polar orthorhombic (Pca21) HfO2 with N on 3.12% of the anion sites and F on 3.12% of the anion sites, fully relaxed Hf32O60N2F2 supercell, single-domain, x_1 along the long axis and x_3 along P, with P referenced to fluorite by r2SCAN+rVV10 (remark: not checked against measurements) → piezoelectric coefficient e33 -1.11 C m⁻², piezoelectric coefficient e31 -1.50 C m⁻², piezoelectric coefficient e32 -1.36 C m⁻², piezoelectric coefficient e15 -0.23 C m⁻², piezoelectric coefficient e24 0.58 C m⁻²
polar orthorhombic (Pca21) Hf0.5Zr0.5O2, (011) film at -3% biaxial strain, one quasi-random Hf16Zr16O64 cell, single domain, axis 1 the long one and 3 along the polarization as counted from fluorite by DFT-LDA (remark: not checked against measurements) → piezoelectric coefficient e33 -2.10 C m⁻², piezoelectric coefficient e31 -0.60 C m⁻², piezoelectric coefficient e32 -1.39 C m⁻², piezoelectric coefficient e15 0.08 C m⁻², piezoelectric coefficient e24 1.09 C m⁻²
GaN (wurtzite), Y content 8.33% of cation sites, (0001) thin film under -2% biaxial strain, one quasirandom Ga44Y4N48 supercell, monodomain state by r2SCAN+rVV10 (remark: not checked against measurements) → piezoelectric coefficient e33 0.78 C m⁻², piezoelectric coefficient e31 -0.67 C m⁻², piezoelectric coefficient e15 -0.46 C m⁻², thin-film piezoelectric stress constant e31,f (clamped) -0.93 C m⁻²
Al0.67Sc0.33N (wurtzite), La content 16.7% of cation sites, (0001) thin film under -1% biaxial strain, one quasirandom Al24Sc16La8N48 supercell, monodomain state by DFT (PBEsol) (remark: not checked against measurements) → piezoelectric coefficient e33 2.04 C m⁻², piezoelectric coefficient e31 -0.76 C m⁻², piezoelectric coefficient e15 -0.61 C m⁻², thin-film piezoelectric stress constant e31,f (clamped) -2.00 C m⁻²
strontium- and zirconium-codoped wurtzite GaN, with 12.5% and 12.5% of cation sites occupied, respectively, 0 GPa, Ga36Sr6Zr6N48 quasirandom supercell, single configuration, one polar domain by DFT (PBEsol) (remark: not checked against measurements) → piezoelectric coefficient e33 0.98 C m⁻², piezoelectric coefficient e31 -0.45 C m⁻², piezoelectric coefficient e15 -0.30 C m⁻², thin-film piezoelectric stress constant e31,f (clamped) -0.86 C m⁻²
Al0.67Sc0.33N (wurtzite), B content 8.33% of cation sites, (0001) thin film under -1% biaxial strain, one quasirandom Al28Sc16B4N48 supercell, monodomain state by DFT (PBEsol) (remark: not checked against measurements) → piezoelectric coefficient e33 1.93 C m⁻², piezoelectric coefficient e31 -0.84 C m⁻², piezoelectric coefficient e15 -0.31 C m⁻², thin-film piezoelectric stress constant e31,f (clamped) -2.11 C m⁻²
polar Pca2₁ phase of ZrO2 with 3.12 cat.% Be and compensating vacancies on 1.56% of O sites, coherently strained (001) film, +2% biaxial, disorder represented by one Zr31BeO63 quasirandom cell, single ferroelectric domain, 1-axis long, 3-axis parallel to the fluorite-referenced polarization by DFT (PBEsol) (remark: not checked against measurements) → piezoelectric coefficient e33 -2.51 C m⁻², piezoelectric coefficient e31 -2.78 C m⁻², piezoelectric coefficient e32 -2.20 C m⁻², piezoelectric coefficient e15 -0.28 C m⁻², piezoelectric coefficient e24 0.55 C m⁻²
ZnO (wurtzite), Ca content 25% of cation sites, 0 GPa, Zn36Ca12O48 quasirandom supercell, single configuration, one polar domain by DFT (PBEsol) (remark: not checked against measurements) → piezoelectric coefficient e33 1.72 C m⁻², piezoelectric coefficient e31 -0.61 C m⁻², piezoelectric coefficient e15 -0.42 C m⁻², thin-film piezoelectric stress constant e31,f (clamped) -1.87 C m⁻²
wurtzite Al0.67Sc0.33N with Zn on 4.17% of the cation sites and Ti on 4.17% of the cation sites, stress-free, one quasi-random Al28Sc16Ti2Zn2N48 cell, single domain by DFT-LDA (remark: not checked against measurements) → piezoelectric coefficient e33 3.13 C m⁻², piezoelectric coefficient e31 -0.80 C m⁻², piezoelectric coefficient e15 -0.24 C m⁻², thin-film piezoelectric stress constant e31,f (clamped) -3.48 C m⁻²
hexagonal wurtzite AlN having Mg on 18.8% of its cation sites and compensating vacancies on 6.25% of its N sites, 0 GPa, Al39Mg9N45 quasirandom supercell, single configuration, one polar domain by DFT (r2SCAN) (remark: not checked against measurements) → piezoelectric coefficient e33 1.85 C m⁻², piezoelectric coefficient e31 -0.55 C m⁻², piezoelectric coefficient e15 -0.30 C m⁻², thin-film piezoelectric stress constant e31,f (clamped) -1.29 C m⁻²
ZnO (wurtzite), Be content 25% of cation sites, (0001) thin film under +1% biaxial strain, one quasirandom Zn36Be12O48 supercell, monodomain state by DFT (PBEsol) (remark: not checked against measurements) → piezoelectric coefficient e33 1.25 C m⁻², piezoelectric coefficient e31 -0.48 C m⁻², piezoelectric coefficient e15 -0.37 C m⁻², thin-film piezoelectric stress constant e31,f (clamped) -1.06 C m⁻²
wurtzite AlN with Zn on 2.08% of the cation sites and O on 2.08% of the anion sites, stress-free, one quasi-random Al47ZnN47O cell, single domain by hybrid DFT (HSE06) (remark: not checked against measurements) → piezoelectric coefficient e33 1.52 C m⁻², piezoelectric coefficient e31 -0.59 C m⁻², piezoelectric coefficient e15 -0.32 C m⁻², thin-film piezoelectric stress constant e31,f (clamped) -1.03 C m⁻²
polar orthorhombic (Pca21) Hf0.5Zr0.5O2 with Te on 12.5% of the cation sites, zero stress, single Hf14Zr14Te4O64 SQS, single domain, axis 1 ∥ long axis, axis 3 ∥ P (fluorite reference) by DFT (r2SCAN) (remark: not checked against measurements; functionals disagree widely) → piezoelectric coefficient e33 -0.63 C m⁻²
beryllium- and hafnium-codoped wurtzite AlN, with 16.7% and 16.7% of cation sites occupied, respectively, 0 GPa, Al32Be8Hf8N48 quasirandom supercell, single configuration, one polar domain by DFT (PBEsol) (remark: not checked against measurements) → piezoelectric coefficient e33 2.58 C m⁻², piezoelectric coefficient e31 -0.58 C m⁻², piezoelectric coefficient e15 -0.19 C m⁻², thin-film piezoelectric stress constant e31,f (clamped) -1.93 C m⁻²
La-doped wurtzite ZnO with La on 8.33% of cation sites and charge-compensating vacancies on 4.17% of cation sites, 0 GPa, Zn42La4O48 quasirandom supercell, single configuration, one polar domain by DFT (PBEsol) (remark: not checked against measurements) → piezoelectric coefficient e33 1.20 C m⁻², piezoelectric coefficient e31 -0.44 C m⁻², piezoelectric coefficient e15 -0.30 C m⁻², thin-film piezoelectric stress constant e31,f (clamped) -1.01 C m⁻²
wurtzite GaN with La on 41.7% of the cation sites, stress-free, one quasi-random Ga28La20N48 cell, single domain by r2SCAN+rVV10 (remark: not checked against measurements) → piezoelectric coefficient e33 1.25 C m⁻², piezoelectric coefficient e31 -0.77 C m⁻², piezoelectric coefficient e15 -0.78 C m⁻², thin-film piezoelectric stress constant e31,f (clamped) -1.42 C m⁻²
polar orthorhombic (Pca21) HfO2 with Sb on 18.8% of the cation sites and compensating vacancies on 4.69% of the O sites, stress-free, one quasi-random Hf26Sb6O61 cell, single domain, axis 1 the long one and 3 along the polarization as counted from fluorite by r2SCAN+rVV10 (remark: not checked against measurements) → piezoelectric coefficient e33 -1.17 C m⁻², piezoelectric coefficient e31 -1.92 C m⁻², piezoelectric coefficient e32 -1.39 C m⁻², piezoelectric coefficient e15 -0.54 C m⁻², piezoelectric coefficient e24 0.39 C m⁻²
wurtzite AlN with Ca on 16.7% of the cation sites and Hf on 16.7% of the cation sites, stress-free, one quasi-random Al32Ca8Hf8N48 cell, single domain by DFT (PBEsol) (remark: not checked against measurements) → piezoelectric coefficient e33 1.85 C m⁻², piezoelectric coefficient e31 -0.73 C m⁻², piezoelectric coefficient e15 -0.33 C m⁻², thin-film piezoelectric stress constant e31,f (clamped) -1.76 C m⁻²
zinc- and tin-codoped wurtzite GaN, with 8.33% and 8.33% of cation sites occupied, respectively, 0 GPa, Ga40Zn4Sn4N48 quasirandom supercell, single configuration, one polar domain by DFT-LDA (remark: not checked against measurements) → piezoelectric coefficient e33 0.95 C m⁻², piezoelectric coefficient e31 -0.51 C m⁻², piezoelectric coefficient e15 -0.35 C m⁻², thin-film piezoelectric stress constant e31,f (clamped) -0.77 C m⁻²
polar orthorhombic (Pca21) ZrO2 with Mg on 9.38% of the cation sites and compensating vacancies on 4.69% of the O sites, stress-free, one quasi-random Zr29Mg3O61 cell, single domain, axis 1 the long one and 3 along the polarization as counted from fluorite by hybrid DFT (HSE06) (remark: not checked against measurements; a more distorted form of the stress-free polar phase is lower; functionals disagree widely) → piezoelectric coefficient e33 -0.47 C m⁻²
polar Pca2₁ phase of Hf0.5Zr0.5O2 with 9.38 cat.% Be and compensating vacancies on 4.69% of O sites, zero stress, single Zr15Hf14Be3O61 SQS, single domain, axis 1 ∥ long axis, axis 3 ∥ P (fluorite reference) by DFT (r2SCAN) (remark: not checked against measurements) → piezoelectric coefficient e33 -0.80 C m⁻², piezoelectric coefficient e31 -1.21 C m⁻², piezoelectric coefficient e32 -1.11 C m⁻², piezoelectric coefficient e15 -0.06 C m⁻², piezoelectric coefficient e24 0.42 C m⁻²
wurtzite GaN with Ca on 4.17% of the cation sites and Zr on 4.17% of the cation sites, stress-free, one quasi-random Ga44Ca2Zr2N48 cell, single domain by DFT (r2SCAN) (remark: not checked against measurements) → piezoelectric coefficient e33 0.95 C m⁻², piezoelectric coefficient e31 -0.43 C m⁻², piezoelectric coefficient e15 -0.29 C m⁻², thin-film piezoelectric stress constant e31,f (clamped) -0.72 C m⁻²
polar orthorhombic (Pca21) Hf0.5Zr0.5O2 with Yb on 12.5% of the cation sites and compensating vacancies on 3.12% of the O sites, stress-free, one quasi-random Hf14Zr14Yb4O62 cell, single domain, axis 1 the long one and 3 along the polarization as counted from fluorite by hybrid DFT (HSE06) (remark: not checked against measurements; functionals disagree widely) → piezoelectric coefficient e33 -0.39 C m⁻²
wurtzite AlN with La on 8.33% of the cation sites, (0001) film at -3% biaxial strain, one quasi-random Al44La4N48 cell, single domain by DFT (PBEsol) (remark: not checked against measurements) → piezoelectric coefficient e33 1.10 C m⁻², piezoelectric coefficient e31 -0.74 C m⁻², piezoelectric coefficient e15 -0.70 C m⁻², thin-film piezoelectric stress constant e31,f (clamped) -1.08 C m⁻²
polar orthorhombic (Pca21) HfO2 with Te on 12.5% of the cation sites, stress-free, one quasi-random Hf28Te4O64 cell, single domain, axis 1 the long one and 3 along the polarization as counted from fluorite by r2SCAN+rVV10 (remark: not checked against measurements; functionals disagree widely) → piezoelectric coefficient e33 -0.78 C m⁻²
polar Pca2₁ phase of Hf0.5Zr0.5O2 with 6.25 cat.% Ca and compensating vacancies on 3.12% of O sites, coherently strained (001) film, 0% biaxial, disorder represented by one Hf15Zr15Ca2O62 quasirandom cell, single ferroelectric domain, 1-axis long, 3-axis parallel to the fluorite-referenced polarization by DFT-LDA (remark: not checked against measurements) → piezoelectric coefficient e33 -1.30 C m⁻², piezoelectric coefficient e31 -0.46 C m⁻², piezoelectric coefficient e32 -1.46 C m⁻², piezoelectric coefficient e15 -0.04 C m⁻², piezoelectric coefficient e24 0.67 C m⁻²
wurtzite GaN with In on 33.3% of the cation sites, (0001) film at +3% biaxial strain, one quasi-random Ga32In16N48 cell, single domain by r2SCAN+rVV10 (remark: not checked against measurements) → piezoelectric coefficient e33 1.43 C m⁻², piezoelectric coefficient e31 -0.25 C m⁻², piezoelectric coefficient e15 -0.21 C m⁻², thin-film piezoelectric stress constant e31,f (clamped) -0.72 C m⁻²
polar Pca2₁ phase of Hf0.5Zr0.5O2 with 12.5 cat.% Sm and compensating vacancies on 3.12% of O sites, zero stress, single Hf14Zr14Sm4O62 SQS, single domain, axis 1 ∥ long axis, axis 3 ∥ P (fluorite reference) by r2SCAN+rVV10 (remark: not checked against measurements; the polar phase is strongly distorted; functionals disagree widely) → piezoelectric coefficient e33 0.08 C m⁻²
wurtzite AlN with Y on 33.3% of the cation sites, (0001) film at 0% biaxial strain, one quasi-random Al32Y16N48 cell, single domain by DFT (PBEsol) (remark: not checked against measurements) → piezoelectric coefficient e33 2.23 C m⁻², piezoelectric coefficient e31 -0.82 C m⁻², piezoelectric coefficient e15 -0.42 C m⁻², thin-film piezoelectric stress constant e31,f (clamped) -2.11 C m⁻²
wurtzite AlN co-doped with Hf on 4.17% of cation sites and C on 4.17% of anion sites, 0 GPa, Al46Hf2C2N46 quasirandom supercell, single configuration, one polar domain by DFT (r2SCAN) (remark: not checked against measurements) → piezoelectric coefficient e33 1.92 C m⁻², piezoelectric coefficient e31 -0.66 C m⁻², piezoelectric coefficient e15 -0.26 C m⁻², thin-film piezoelectric stress constant e31,f (clamped) -1.25 C m⁻²
calcium- and hafnium-codoped wurtzite AlN, with 16.7% and 16.7% of cation sites occupied, respectively, (0001) thin film under -1% biaxial strain, one quasirandom Al32Ca8Hf8N48 supercell, monodomain state by DFT-LDA (remark: not checked against measurements) → piezoelectric coefficient e33 1.74 C m⁻², piezoelectric coefficient e31 -0.81 C m⁻², piezoelectric coefficient e15 -0.43 C m⁻², thin-film piezoelectric stress constant e31,f (clamped) -1.75 C m⁻²
lithium- and gallium-codoped wurtzite ZnO, with 25% and 25% of cation sites occupied, respectively, 0 GPa, Zn24Li12Ga12O48 quasirandom supercell, single configuration, one polar domain by DFT-LDA (remark: not checked against measurements) → piezoelectric coefficient e33 1.32 C m⁻², piezoelectric coefficient e31 -0.58 C m⁻², piezoelectric coefficient e15 -0.53 C m⁻², thin-film piezoelectric stress constant e31,f (clamped) -1.17 C m⁻²